Calculated properties

single Cu atom on suspended graphene with a hexavacancy (one C6 ring missing) whose 6 rim atoms are each saturated with one F, where it lands
functional: r2SCAN+rVV10
remark: this method missed its lab check
distance from the sheet's mid-plane: 1.94 Å

an extra H atom in amorphous Pd78Cu6Si16, in one cell, at the most stable site, with nearby atoms Pd 1.81, Pd 1.81, Pd 1.87, Pd 1.87 Å away
functional: DFT (r2SCAN)
remark: a learned potential made the glass
Bader charge of H: -0.06 e
rough partial volume of H: 2.8 Å³
largest displacement of a host atom (one of Pd): 0.15 Å

initially unpassivated iridium (111) surface with nitrogen adsorbed to an areal density of 11.8 atoms/nm², 0.76 nm² cell
functional: r2SCAN+rVV10
mean Bader charge (added N bonded to 3 Ir, in an fcc hollow): -0.66 e
mean N-Ir bond length (added N bonded to 3 Ir, in an fcc hollow): 1.978 Å

wurtzite AlN with 25% Mg and 12.5% Ta on the cation sublattice, (0001) film at 0% biaxial strain, one quasi-random Al30Mg12Ta6N48 cell, single domain
functional: DFT-LDA
remark: the same calculation in r2SCAN+rVV10 missed its lab check
piezoelectric constant d33,f of a clamped film (along its normal): 10.72 pm/V

m-HfO₂(1̄11) surface with mixed hydroxylation, 2.3 bridging and 2.3 terminal OH per nm², reaction O-H* + GaEt3 → O-GaEt2* + C2H6 (first ligand exchange), 1.31 nm² cell
functional: r2SCAN+rVV10
remark: other bonds change too
length of the new Ga-O bond in the product: 1.92 Å

Ge diffusion in bulk fcc Cu
functional: DFT (r2SCAN)
remark: this method missed its lab check
activation energy including any defect formation: 1.75 eV

β-trisilicon tetranitride, point defect Oᵢ, charge -2, no free-carrier scattering, averaged over directions
functional: r2SCAN + T-matrix and Boltzmann transport
remark: this method missed its lab check on dopants that give free carriers; the defect's scattering is probably a little low; this method makes the pure crystal's conductivity far too high
lattice thermal conductivity at 300 K (1e17 defects/cm³): 205 W/(m K)
lattice thermal conductivity at 300 K (1e18 defects/cm³): 202 W/(m K)
lattice thermal conductivity at 300 K (1e19 defects/cm³): 181 W/(m K)
lattice thermal conductivity at 300 K (1e20 defects/cm³): 113 W/(m K)
lattice thermal conductivity at 300 K (1e21 defects/cm³): 49.9 W/(m K)

dirhodium trioxide(II)
functional: r2SCAN+rVV10//rev-vdW-DF2
remark: not checked against measurements
harmonic enthalpy of formation at 298 K (from solid Rh and O2 gas at 1 bar): -0.934 eV/atom

solid Ru(C5Me5)(S2CNMe2)(CO), molecular crystal, space group P-1, 4 formula units per primitive cell
functional: r2SCAN-D4//rev-vdW-DF2
remark: the same calculation in rev-vdW-DF2 missed its lab check on differences between like compounds
static sublimation energy (no vibrations): 123.0 kJ/mol
sublimation enthalpy at 298 K (estimated as the static energy minus 2RT): 118.1 kJ/mol
D4 dispersion part of the static sublimation energy: 73.0 kJ/mol

amorphous indium gallium zinc oxide (In:Ga:Zn = 3:1:2 in atomic ratio) with interstitial hydrogen, Fermi level at the conduction band minimum, against ½H2
functional: hybrid DFT (HSE06)
remark: a learned potential made the glass; not checked against measurements
standard deviation over sites of the formation energy (charge +1): 0.21 eV
standard deviation over sites of the formation energy (charge -1, counting only the hydride at -1): 0.33 eV

amorphous SiO₂ with 4.1 OH/nm², tris(dimethylamino)silane adsorbed, 1.45 nm² cell, gas at 10 Pa
functional: transition-state theory on r2SCAN+rVV10
remark: not checked against measurements; one patch of a glass that a learned potential made; the slab has a lower form
log10 of the equilibrium fractional coverage by the intact molecule, ignoring reactions (250 °C): -4.4

Au(110) substrate with a pseudomorphic Co coating
functional: r2SCAN+rVV10
biaxial misfit strain (positive if stretched) (against fcc (110) at the same volume per atom): 17.8 %

the reaction Ti(CH3CH(CH3)O)(NH3)* → Ti(NH3)* + CH3CH(CH3)O* on N/Ti-terminated TiN(100)
functional: harmonic transition-state theory on r2SCAN+rVV10//rev-vdW-DF2
remark: the same calculation in rev-vdW-DF2 missed its lab check on barriers; a lower minimum than the products' lies just after the saddle
log10 of the backward rate constant in s⁻¹ (300 °C, per site at unit coverages): 13.1

HMe-amd adsorbed on Al/Sc-terminated Al3Sc(111), HMe-amd: N,N'-dimethylacetamidine
functional: r2SCAN+rVV10//rev-vdW-DF2
remark: the same calculation in rev-vdW-DF2 missed its lab check on binding energies
harmonic free energy of adsorption at 10 Pa (200 °C): -0.32 eV
harmonic free energy of adsorption at 10 Pa (300 °C): 0.00 eV
harmonic free energy of adsorption at 10 Pa (400 °C): 0.31 eV

amorphous In-Ga-Zn-O (In:Ga:Zn = 2:1:2), Zn atom (bonded to 4 O; 3.73 Å from the defect) at an O vacancy holding two H (charge +2; as one H on metal and a hydroxyl; the missing O was bonded to 3 In and 1 Ga; nearest metals Ga at 1.8 Å, In at 2.3 Å, In at 2.5 Å, In at 2.5 Å and Ga at 3.6 Å)
functional: DFT (r2SCAN)
remark: such values missed their lab check; a learned potential made the glass
quadrupole coupling C_Q of ⁶⁷Zn: 18.1 MHz
field-gradient asymmetry η: 0.39

layered hexagonal phase of Al₀.₇₅Sc₀.₂₅N with silicon on 6.25% of the cation sites and a compensating cation-vacancy concentration of 2.08% of those sites, constrained to stay flat, stress-free, one quasi-random Al32Sc12Si3N48 cell
functional: r2SCAN+rVV10
mean Bader charge of Al: 2.52 e
mean Bader charge of Sc: 1.88 e
mean Bader charge of Si: 3.13 e
mean Bader charge of N: -2.34 e

gas-phase reaction cyclo[C(CH2CH3)CH2CH2CHCHCH] → cyclo[C(CHCH3)CH2CHCHCHCH] + H2
functional: ωB97M-V//PBE0-D3(BJ)
remark: not checked against measurements
reaction enthalpy at 298 K: 110.5 kJ/mol

gaseous GeBr2, name: dibromogermylene
functional: r2SCAN-D4//ωB97X-D3(BJ)
remark: this method's mean absolute error is over its lab check's limit
vertical ionization energy: 9.73 eV

NH₂/H-terminated AlN(101̄0), with one NH₂ per surface Al and one H per surface N, reaction N-AlCl2* + H → N-AlCl* + HCl (ligand's removal by a hydrogen atom; following N-H* + AlCl3 → N-AlCl2* + HCl; the grafted Al is bonded to one N and two NH2 of the surface), 0.93 nm² cell
functional: RPBE//r2SCAN+rVV10
remark: not checked against measurements
adsorption energy before reaction (negative if bound): 0.13 eV
reaction energy (from the separated reactants to the separated products): 0.30 eV
reaction energy (from the separated reactants to the adsorbed products, before desorption): 0.32 eV
desorption energy of the gaseous product: -0.02 eV

decomposition of chemisorbed or physisorbed CH₃NH₂ to surface-bound CH₃NH and H on Al/Ir-terminated IrAl(110)
functional: harmonic transition-state theory on r2SCAN+rVV10//rev-vdW-DF2
remark: the same calculation in rev-vdW-DF2 missed its lab check on barriers
log10 of the forward rate constant in s⁻¹ (200 °C): 2.7
log10 of the forward rate constant in s⁻¹ (300 °C): 4.6
log10 of the forward rate constant in s⁻¹ (400 °C): 5.9
log10 of the backward rate constant in s⁻¹ (300 °C, per site at unit coverages): 2.1
log10 of the reaction probability per collision from the gas (300 °C): -1.5

the second transition state in the aqueous cleavage of the Sc-O bond of ScF2(H2O)-OSc(OH)2(H2O) (a cluster model of Sc2O3) by F⁻, 3 further explicit waters, etchant at 1 mol/L, a path on which the metal first binds the new group; at this point: Sc-O breaks
functional: ωB97M-V/SMD//B3LYP-D4
Sc-O Wiberg bond order (bond to the leaving group): 0.06
intrinsic atomic orbital charge on the central Sc: 1.45 e
intrinsic atomic orbital charge on the leaving O: -0.94 e

amorphous In-Ga-Zn-O (In:Ga:Zn = 1:1:2), O atom (bonded to 1 Ga and 2 Zn; 3.18 Å from the defect) at interstitial H (charge -1; as a hydroxyl; nearest metals Zn at 2.3 Å, Zn at 2.4 Å, In at 2.5 Å, Ga at 2.6 Å and Ga at 2.8 Å)
functional: DFT (r2SCAN)
remark: not checked against measurements; a learned potential made the glass; it may ionize in a larger cell; metals trap two of the electrons, and in HSE06 such forms are almost never as stable as charge +1; without the cell's charged background, about 0.2 eV higher per unit of positive charge; with the core hole its sign may differ
initial-state O 1s binding-energy shift (relative to its element's mean in the defect-free film): -0.32 eV
initial-state O 1s binding-energy shift (relative to the same atom without the defect): -0.30 eV

wurtzite GaN [P63mc], interstitial Ar
functional: DFT (r2SCAN)
distance from the Ar atom to its nearest neighbour, Ga (charge +2): 2.28 Å
distance from the Ar atom to its nearest neighbour, N (charge +1): 2.15 Å
distance from the Ar atom to its nearest neighbour, Ga (charge 0): 2.13 Å

gas-phase reaction C₂F₃Br⁻ → CF₂CBr⁻ + F, parent molecule: bromotrifluoroethylene
functional: ωB97M-V//ωB97X-D3(BJ)
remark: not checked against measurements
dissociation energy at 0 K: 3.10 eV